Computed values

According to r2SCAN meta-GGA, YNi2Al3 (space group P6/mmm) has a ΔH_f of -0.69 eV per atom.
At the r2SCAN meta-GGA level, ZrCo4Si2 (space group P42/mnm) shows a ΔH_f of -0.48 eV per atom.